Calculated properties

cotunnite-type calcium fluoride by DFT-LDA → lowest q = 0 optical phonon frequency ν$_{opt}$ (minus sign if imaginary) 91.59 cm⁻¹
Ag$_3$GaP$_2$O$_8$ (C2/m, no. 12) by r2SCAN meta-GGA → mean first-shell distance at the Ag site 2.552 Å
NaAuS$_3$ (C2/c, no. 15) by DFT-LDA → electron effective mass 0.60 m0
HfAsSb (P4/nmm) by PET-MAD-S 1.6 (machine-learned potential) → elastic stiffness constant C$_{44}$ 21.18 GPa, Poisson's ratio (Voigt–Reuss–Hill average) 0.343, polycrystalline P-wave velocity 4.048 km s⁻¹, S-wave velocity of the polycrystalline material 1.980 km s⁻¹, elastic Debye temperature θ$_D$ 236.3 K
V$_2$Al$_3$ (C2/m, no. 12), [001] axis strained uniaxially by -1% by DFT-LDA → electronic density of states near the Fermi level (within about 0.2 eV) 0.413 states/eV per atom
Rb$_6$OTe$_2$ (P$\bar{3}$m1, no. 164) by SevenNet-l3i5 (machine-learned potential) → volume per atom 38.5 A^3/atom
Hf₃WCN₃ (Amm2, No. 38) by MACE-MPA-0 (machine-learned potential) → polycrystalline shear modulus in the Voigt-Reuss-Hill approximation 129.0 GPa, isotropic Young's modulus in the Voigt–Reuss–Hill (VRH) scheme 335.1 GPa, Poisson's ratio (Voigt–Reuss–Hill average) 0.299, polycrystalline P-wave velocity 5.661 km s⁻¹, S-wave velocity of the polycrystalline material 3.029 km s⁻¹, elastic Debye temperature θ$_D$ 447.3 K
LaAgCu$_4$ (F$\bar{4}$3m, no. 216) by r2SCAN meta-GGA → density 8.710 g cm⁻³, ⟨d$_{NN}$⟩ 2.680 Å, a 7.256 Å, average nearest-neighbor distance at the 16-coordinate Ag site 3.038 Å
MgHg2O3 (Pmm2) by v2-sregTM (remark: doubtful: the gap is so narrow that the bands may be crossed or inverted) → theoretical minimum vertical band gap 0.016 eV
Y$_2$CuZn (P4/mmm, no. 123) by MACE-MPA-0 (machine-learned potential) (remark: without LO-TO splitting) → highest-frequency Γ mode without LO–TO splitting 136 cm⁻¹
D019 WIr$_3$ (P6$_3$/mmc, no. 194) by HSE06 hybrid DFT → electronic density of states near the Fermi level (within about 0.4 eV) 0.409 states/eV per atom
AuCrO$_2$ (P6$_3$/mmc, no. 194) by LDA+U (remark: not the ground state) → largest atomic spin magnetic moment 3.000 μB
CdPbC$_4$N$_4$S$_4$ (C2, no. 5) by r2SCAN meta-GGA (remark: doubtful: it relaxed to a cell whose proportions differ from the given one's by over 8%) → electron effective mass 1.25 m0
ordered Mg$_{0.25}$Cd$_{0.75}$Se (P$\bar{4}$3m, no. 215) by DFT (PBEsol) (remark: doubtful) → total (electronic + ionic) dielectric constant 9.9
CsCuC$_2$ (P4/mmm, no. 123) by DFT (PBEsol) → elastic stiffness constant C$_{33}$ 287.3 GPa, elastic stiffness constant C$_{44}$ 0.78 GPa, Poisson's ratio (Voigt–Reuss–Hill average) 0.307
Sr$_4$Zn$_3$HgAs$_4$ (P1, no. 1) by PBE0 → volume per atom 26.3 A^3/atom
MgZnSSe (P6$_3$mc, no. 186) by DFT-LDA → volume per atom 21.7 A^3/atom
Be$_4$CdTe$_5$ (I$\bar{4}$m2, no. 119) by r2SCAN meta-GGA → electron effective mass 0.38 m0
Pb3MgSnS5 (R3m) by HSE06 hybrid DFT → theoretical minimum vertical band gap 0.770 eV
GaAlP2 (P3m1), +3% uniaxial strain along [11-20] by PBEsol on HSE06 bands + SOC → mean mobility of electrons over crystal directions at 300 K 233.6 cm2/V·s, electron mobility along the stress direction at 300 K 488.9 cm2/V·s, average electron mobility perpendicular to the stress at 300 K 106.0 cm2/V·s, Tr(μ$_h$)/3 at T = 300 K 285.8 cm2/V·s, μ$_p$ (⊥ stress, avg., 300 K) 354.3 cm2/V·s
TaIrCo$_4$ (F$\bar{4}$3m, no. 216) by r2SCAN meta-GGA → density 13.68 g cm⁻³, ⟨d$_{NN}$⟩ 2.488 Å, a 6.662 Å, average nearest-neighbor distance at the 16-coordinate Ir site 2.792 Å
SnPbSeTe (Pmn21) by r2SCAN+rVV10 → volume per atom 30.8 A^3/atom
KSnFI$_2$ (P2$_1$/m, no. 11), +1.5% isotropic strain within the (001) plane by HSE06+D3(BJ) → theoretical minimum vertical band gap 3.137 eV, strain energy 1.266 meV atom⁻¹, mean in-plane stress σ$_∥$ (positive = tensile) 0.434 GPa
BiSAt (P2$_1$/m, no. 11) by DFT (PBEsol) → total (electronic + ionic) dielectric constant 25.8